With HLE16, we obtain for ordered Mg0.5Hg0.5Se0.25Te0.75 [P-4m2] (remark: doubtful) a mean electronic dielectric constant ε∞ of 6.494 and an isotropically averaged refractive index n(λ → ∞) of 2.548.

Calculations on KBa2BiO5 [Immm] (-1% biaxial strain in the (010) plane) with DFT-PBEsol yield a mean electronic dielectric constant ε∞ of 4.313 and an isotropically averaged refractive index n(λ → ∞) of 2.077.

Calculations on ordered Cs1.5K0.5Pb2O3 [R3] with DFT-r2SCAN yield a mean electronic dielectric constant ε∞ of 4.295, an isotropically averaged refractive index n(λ → ∞) of 2.072 and a linear birefringence (e-ray index minus o-ray index) of 0.008.

Calculations on LiHg2AlSe4 [I-4] (+3% biaxial strain in the (110) plane) with DFT-PBEsol (remark: doubtful) yield a mean electronic dielectric constant ε∞ of 8.148 and an isotropically averaged refractive index n(λ → ∞) of 2.854.

Calculations on Cu4TiTe4 [I-42m] (+0.75% uniaxial strain along [110]) with DFT-PBEsol (remark: doubtful) yield a mean electronic dielectric constant ε∞ of 13.67 and an isotropically averaged refractive index n(λ → ∞) of 3.697.

Calculations on ordered Ba0.5Sr0.5Au2O2 [I-4m2] with DFT-PBEsol yield a mean electronic dielectric constant ε∞ of 7.037 and an isotropically averaged refractive index n(λ → ∞) of 2.653.

With DFT-PBEsol, we obtain for ordered Mg0.5Cd0.5S0.5Se0.5 [P3m1] (+3% biaxial strain in the (0001) plane, other dimensions held) (remark: doubtful) a mean electronic dielectric constant ε∞ of 5.552 and an isotropically averaged refractive index n(λ → ∞) of 2.356.

With DFT-PBEsol, we obtain for RaPdO3 [P6_3mc] a mean electronic dielectric constant ε∞ of 5.685 and an isotropically averaged refractive index n(λ → ∞) of 2.384.

With DFT-PBEsol, we obtain for ordered Mg0.5Zn0.5S [Pna2_1] a mean electronic dielectric constant ε∞ of 4.984 and an isotropically averaged refractive index n(λ → ∞) of 2.232.

Calculations on MgInBr2Cl [P4/mmm] with DFT-r2SCAN yield a mean electronic dielectric constant ε∞ of 4.124, an isotropically averaged refractive index n(λ → ∞) of 2.031 and a linear birefringence (e-ray index minus o-ray index) of 0.024.

With DFT-r2SCAN, we obtain for KTlIn2F4 [Pm] a mean electronic dielectric constant ε∞ of 5.547 and an isotropically averaged refractive index n(λ → ∞) of 2.355.

Calculations on Rb2NaRhBr6 [P-3m1] with r²SCAN+D3(BJ) yield a mean electronic dielectric constant ε∞ of 3.328 and an isotropically averaged refractive index n(λ → ∞) of 1.824.